We ran DFT (PBEsol) on NaSrZnBi (F-43m) and found that its Poisson's ratio (Hill average) is 0.257, its longitudinal speed of sound in a polycrystal is 3.000 km/s, its transverse speed of sound in a polycrystal is 1.716 km/s and its elastic Debye temperature is 185.7 K. When LiHfCu4 (F-43m) is calculated with DFT (PBEsol), the Poisson's ratio (Hill average) is 0.302, the longitudinal speed of sound in a polycrystal is 4.792 km/s, the transverse speed of sound in a polycrystal is 2.551 km/s and the elastic Debye temperature is 357.4 K. When Na2AsH (I4mm) is calculated with DFT (PBEsol) (remark: doubtful: two programs disagree under PBEsol), the Poisson's ratio (Hill average) is 0.273 and the transverse speed of sound in a polycrystal is 2.136 km/s. When NbAgNi4 (F-43m) is calculated with HSE06 hybrid DFT, the Poisson's ratio (Hill average) is 0.325, the longitudinal speed of sound in a polycrystal is 5.736 km/s, the transverse speed of sound in a polycrystal is 2.923 km/s and the elastic Debye temperature is 421.5 K. We ran DFT (PBEsol) on ScNbO4 (F-43m) and found that its Poisson's ratio (Hill average) is 0.426, its longitudinal speed of sound in a polycrystal is 6.840 km/s, its transverse speed of sound in a polycrystal is 2.452 km/s and its elastic Debye temperature is 272.6 K. When Ba2SrNa (Pmmm) is calculated with DFT (PBEsol), the Poisson's ratio (Hill average) is 0.253, the longitudinal speed of sound in a polycrystal is 2.266 km/s, the transverse speed of sound in a polycrystal is 1.303 km/s and the elastic Debye temperature is 115.5 K. When RuZr (R-3m) is calculated with PET-OMAD-S (machine-learned potential), the Poisson's ratio (Hill average) is 0.316, the longitudinal speed of sound in a polycrystal is 5.500 km/s, the transverse speed of sound in a polycrystal is 2.854 km/s and the elastic Debye temperature is 371.0 K. When V6RhPd (Pm-3) is calculated with DFT (PBEsol), the Poisson's ratio (Hill average) is 0.308, the longitudinal speed of sound in a polycrystal is 6.675 km/s, the transverse speed of sound in a polycrystal is 3.517 km/s and the elastic Debye temperature is 494.7 K. When Mg2RuGa (Imm2) is calculated with DFT (PBEsol), the Poisson's ratio (Hill average) is 0.217, the longitudinal speed of sound in a polycrystal is 5.403 km/s, the transverse speed of sound in a polycrystal is 3.248 km/s and the elastic Debye temperature is 425.9 K. When Ba2ScSnO6 (Fm-3m) is calculated with r2SCAN meta-GGA, the Poisson's ratio (Hill average) is 0.273, the longitudinal speed of sound in a polycrystal is 6.285 km/s, the transverse speed of sound in a polycrystal is 3.510 km/s and the elastic Debye temperature is 477.8 K. We ran DFT (PBEsol) on Ca2PtP (Amm2) and found that its Poisson's ratio (Hill average) is 0.297, its longitudinal speed of sound in a polycrystal is 4.243 km/s, its transverse speed of sound in a polycrystal is 2.281 km/s and its elastic Debye temperature is 268.9 K. When Mn3VSe8 (P-3m1) is calculated with rVV10, the Poisson's ratio (Hill average) is 0.294. We ran DFT (PBEsol) on Ca2ZrMnO6 (Fm-3m) (remark: not the ground state) and found that its Poisson's ratio (Hill average) is 0.375. We ran DFT (PBEsol) on Co2Ni3Ru3 (Immm) and found that its Poisson's ratio (Hill average) is 0.291, its longitudinal speed of sound in a polycrystal is 6.393 km/s, its transverse speed of sound in a polycrystal is 3.468 km/s and its elastic Debye temperature is 510.6 K. We ran DFT (PBEsol) on half-Heusler TiNiGe (F-43m) and found that its Poisson's ratio (Hill average) is 0.262, its longitudinal speed of sound in a polycrystal is 6.441 km/s, its transverse speed of sound in a polycrystal is 3.656 km/s and its elastic Debye temperature is 495.6 K. We ran r2SCAN meta-GGA on Ba2ScSbO6 (Fm-3m) and found that its Poisson's ratio (Hill average) is 0.232, its longitudinal speed of sound in a polycrystal is 6.731 km/s, its transverse speed of sound in a polycrystal is 3.976 km/s and its elastic Debye temperature is 545.0 K. We ran DFT (PBEsol) on MgZr3P (Pm-3m) and found that its Poisson's ratio (Hill average) is 0.272, its longitudinal speed of sound in a polycrystal is 6.041 km/s, its transverse speed of sound in a polycrystal is 3.381 km/s and its elastic Debye temperature is 393.4 K. When LaNi4In (F-43m) is calculated with HSE06 hybrid DFT, the Poisson's ratio (Hill average) is 0.379, the longitudinal speed of sound in a polycrystal is 4.359 km/s, the transverse speed of sound in a polycrystal is 1.926 km/s and the elastic Debye temperature is 261.4 K. When HfRuRhAl (F-43m) is calculated with DFT-LDA, the Poisson's ratio (Hill average) is 0.290, the longitudinal speed of sound in a polycrystal is 5.687 km/s, the transverse speed of sound in a polycrystal is 3.092 km/s and the elastic Debye temperature is 419.8 K. When Zr6GaSi (Pm-3) is calculated with DFT (PBEsol), the Poisson's ratio (Hill average) is 0.312, the longitudinal speed of sound in a polycrystal is 5.142 km/s, the transverse speed of sound in a polycrystal is 2.688 km/s and the elastic Debye temperature is 331.2 K. When CsLiSeO4 (F-43m) is calculated with AM05, the Poisson's ratio (Hill average) is 0.316, the longitudinal speed of sound in a polycrystal is 3.868 km/s, the transverse speed of sound in a polycrystal is 2.005 km/s and the elastic Debye temperature is 246.8 K. We ran r2SCAN meta-GGA on Nb3Te (Pm-3n) and found that its Poisson's ratio (Hill average) is 0.277, its longitudinal speed of sound in a polycrystal is 5.737 km/s, its transverse speed of sound in a polycrystal is 3.186 km/s and its elastic Debye temperature is 401.0 K. We ran DFT (PBEsol) on Ir3WO8 (Immm) and found that its Poisson's ratio (Hill average) is 0.363, its longitudinal speed of sound in a polycrystal is 5.946 km/s, its transverse speed of sound in a polycrystal is 2.759 km/s and its elastic Debye temperature is 419.2 K. When CaPdSb2O6 (R3) is calculated with r2SCAN meta-GGA, the Poisson's ratio (Hill average) is 0.315, the longitudinal speed of sound in a polycrystal is 3.733 km/s, the transverse speed of sound in a polycrystal is 1.939 km/s and the elastic Debye temperature is 260.5 K.